First-principles data

Formula  Space group  Method  Magnetic moment [μB/atom]
Mo9Zn7Al20  Fmmm  OFR2  0.0
Y2Zr3N6  C2/m  r2SCAN  0.0
orthorhombic AuPO₃  Pmma, No. 51  r2SCAN+rVV10  0.0
trigonal Cu₇Se₄  P3̄m1, No. 164  r2SCAN  0.0